Calculated properties

Task: estimate the r2SCAN+D3(BJ) result for S4Te2Zr3 (P3m1) (pressurized to 1.5 GPa).
Answer: change in volume -4.206 %

Q: What does r2SCAN meta-GGA give for AlCFeSc2 (P4/mmm) (pressurized to 9 GPa)?
A: The change in volume is -5.904 %.

Q: What does r2SCAN meta-GGA give for V2Co4PtGeSi4 (I4mm) (at 7.5 GPa)?
A: The change in volume is -3.113 %.

Q: What does HSE06 hybrid DFT give for BaO3Sn (R-3) (pressurized to 10 GPa)?
A: The change in volume is -8.186 %.

Q: What does DFT (PBEsol) give for CoGe2Pt2Ti (P-6m2) (pressurized to 9 GPa)?
A: The change in volume is -4.263 %.

Q: What does HSE06 hybrid DFT give for SrZrN2 (I-42d) (at 4.5 GPa)?
A: The change in volume is -5.832 %.

Task: estimate the r2SCAN meta-GGA result for AlCu3GaHf2Ni (P3m1) (pressurized to 2.5 GPa).
Answer: change in volume -1.556 %

Q: What does HSE06 hybrid DFT give for Ca2GeSiSr2 (P-4m2) (pressurized to 4.5 GPa)?
A: The change in volume is -10.22 %.

Q: What does r2SCAN meta-GGA give for Mn4Ti5W (P4/mmm) (pressurized to 8 GPa)?
A: The change in volume is -3.786 %.

Q: What does HSE06 hybrid DFT give for CuGaMg2Se4 (I-4) (pressurized to 2 GPa)?
A: The change in volume is -3.253 %.

Task: estimate the r2SCAN meta-GGA result for Ni3Pb4Pt2 (P3m1) (pressurized to 6 GPa).
Answer: change in volume -4.581 %

Task: estimate the r2SCAN meta-GGA result for Mg3Pb4S7 (R-3m) (pressurized to 1.5 GPa).
Answer: change in volume -2.190 %

Task: estimate the r2SCAN+D3(BJ) result for Hf2ZrNbS8 (P3m1) (at 4 GPa).
Answer: change in volume -7.932 %

Q: What does r2SCAN meta-GGA give for Pt3AuSn8 (R-3) (at 6 GPa)?
A: The change in volume is -5.531 %.

Q: What does DFT (PBEsol) give for Al3Co2Fe3 (R3m) (pressurized to 6 GPa)?
A: The change in volume is -2.758 %.

Q: What does r2SCAN+D3(BJ) give for S2Se2SnW (R3m) (pressurized to 3 GPa)?
A: The change in volume is -6.250 %.

Q: What does HSE06 hybrid DFT give for Li2AgAsI6 (R-3) (at 6 GPa)?
A: The change in volume is -17.22 %.

Q: What does DFT (PBEsol) give for CdGeO3 (R-3c) (pressurized to 5 GPa)?
A: The change in volume is -2.363 %.

Q: What does r2SCAN meta-GGA give for AsCo3O8 (R-3m) (pressurized to 10 GPa)?
A: The change in volume is -6.734 %.

Q: What does HSE06 hybrid DFT give for La4Ti3O12 (R-3) (at 3 GPa)?
A: The change in volume is -1.818 %.

Q: What does HSE06 hybrid DFT give for Li2Ta2SeTe3 (P3m1) (at 1 GPa)?
A: The change in volume is -1.557 %.

Q: What does r2SCAN meta-GGA give for LuNiPb (P63mc) (at 2 GPa)?
A: The change in volume is -2.284 %.

Q: What does DFT (PBEsol) give for Co4Fe3Ni (P-4m2) (pressurized to 6 GPa)?
A: The change in volume is -2.614 %.

Q: What does r2SCAN meta-GGA give for Ag3Ba2O6Y (P4/mmm) (pressurized to 4 GPa)?
A: The change in volume is -3.994 %.